Computed values

In4Al3P4As3 (space group #8), Se substitutional on As (site 2 of 3), 1-in-9 replacement
functional: DFT-HSE06
calculated largest energy gap near the Fermi level: 1.553 eV
calculated energy separation between the highest filled and lowest empty states: 0.000 eV

VIrCoGa (space group #216), Pt substitutional on Co, 1-in-8 replacement
functional: DFT-PBEsol
DOS near E_F (about ±0.4 eV): 0.725 states/eV per atom
spin polarisation near the Fermi level: 46.54 %
total spin moment per cell: 16.95 μB
largest on-site spin moment: 1.432 μB

Ca2IrRh3 (space group #166)
functional: DFT-PBEsol
DOS near E_F (about ±0.4 eV): 1.073 states/eV per atom

Sn2Ge3SeTe4 (space group #160), (11-20) facet, thickness t = 6.5 Å
functional: DFT-PBEsol
remark: doubtful: the cell's symmetry or starting geometry may have kept it from a lower structure
E_surf: 0.4 J m-2

CaAgBi (space group Pnma)
functional: DFT-r2SCAN
ρ_calc: 7.424 g/cm^3
nearest-neighbor distance averaged over all atoms: 3.056 angstrom
a: 7.874 angstrom
unit cell dimension b: 4.659 angstrom
c-axis lattice parameter: 8.705 angstrom
mean separation ⟨d⟩ between bismuth and its 9 closest neighbors: 3.149 angstrom

Ga5AlN4P2 (space group #146), neutral Al-on-Ga antisite (next to 4 N), 24 atoms/cell
functional: DSH
calculated largest energy gap near the Fermi level: 1.667 eV
calculated energy separation between the highest filled and lowest empty states: 1.667 eV

Y2Ni3IrGe4 (space group #115), neutral Ni monovacancy (4-fold site), 30-atom cell, μ_i = μ_i(pure element)
functional: DFT-PBEsol
formation energy E_f: 1.5 eV

CsIBr2 (space group R-3m), (11-20) surface, 6.4 Å film
functional: DFT-HSE06
nearest-neighbor distance averaged over all atoms: 2.955 angstrom
extent of the slab's atomic coordinates along the surface normal: 3.867 angstrom
smallest interatomic separation: 2.708 angstrom

CoCu3Al4 (space group P4/mmm)
functional: DFT-PBEsol
DOS near E_F (about ±0.2 eV): 0.328 states/eV per atom
spin polarisation near the Fermi level: -8.86 %
Voigt–Reuss–Hill shear modulus: 69.72 GPa
polycrystalline Young's modulus (Hill): 179.9 GPa
c11: 208.7 GPa
c12: 112.7 GPa

Hf2Si (space group I4/mcm), Ag substituting for Hf, 1 in 16
functional: OFR2
DOS near E_F (about ±0.4 eV): 0.570 states/eV per atom

Pd2AuGa2 (space group P4/mbm), (100) surface, 3.6 Å film
functional: DFT-HSE06
calculated band gap: 0.0 eV

CdHgSSe (space group #156), P substitutional on S (next to 4 Cd), 1-in-9 replacement
functional: DFT-r2SCAN
a: 4.254 angstrom
c-axis lattice parameter: 21.00 angstrom
average of the 4 shortest interatomic distances from the doping site: 2.510 angstrom
relative change in volume per atom: -0.019 %

In3Al2P3Sb2 (space group #8), (010) facet, thickness t = 4.2 Å
functional: DFT-r2SCAN
IP: 5.5 eV

melilite-type Sr2CuSi2O7
functional: TASK
remark: doubtful
calculated largest energy gap near the Fermi level: 4.069 eV

In2Al5P2As5 (space group #160), S substitutional on As (site 1 of 5), 1-in-20 replacement
functional: PET-MAD-S 1.6+D3(BJ) (machine-learned potential)
substitutional energy: -0.7 eV

TiAl3Cu (space group #8)
functional: DFT-PBEsol
remark: doubtful: the cell and its end members may not have kept one structure
enthalpy of mixing ΔH_mix from the I4/m end members TiCu4 and TiAl4: 14.32 meV atom⁻¹

SrAu3Ag2 (space group #191), Cu substitutional on Au, 1-in-18 replacement
functional: DFT-PBEsol
DOS near E_F (about ±0.4 eV): 0.384 states/eV per atom

ordered Ag2Te0.5Se2.5 (space group #87)
functional: rMS-RPBEl
DOS near E_F (about ±0.2 eV): 0.479 states/eV per atom

Pd3SbO8 (space group #166), neutral Sb-on-Pd antisite, 24 atoms/cell
functional: DFT-r2SCAN
mean radial shift ⟨Δr⟩ of the defect's first neighbours (negative if inward): -0.050 angstrom
largest displacement of a host atom: 0.245 angstrom

Hf2TaSe6, neutral Ta-on-Hf antisite in a sheet, 36-atom cell, μ_i = μ_i(pure element)
functional: vdW-DF2
remark: doubtful: it includes the strain energy of another functional's geometry
formation energy E_f: 1.6 eV

Ba2TiS3Se (space group #71), (010) facet, thickness t = 12.2 Å
functional: SG4
calculated minimum direct band gap: 0.368 eV

Bi2Si3O9 (space group #176), Sr substitutional on Bi, 1-in-4 replacement
functional: AM05
total spin moment per cell: 0.999 μB
largest on-site spin moment: 0.166 μB

Pd2Au7 (space group #162), Ag substitutional on Au (next to 6 Au and 6 Pd), 1-in-21 replacement
functional: PET-OMat-S (machine-learned potential)
substitutional energy: 0.0 eV

CsCrSe2 (space group #166)
functional: DFT-r2SCAN
a: 3.895 angstrom
c-axis lattice parameter: 24.13 angstrom
ρ_calc: 5.386 g/cm^3
nearest-neighbor distance averaged over all atoms: 2.833 angstrom
smallest interatomic separation: 2.604 angstrom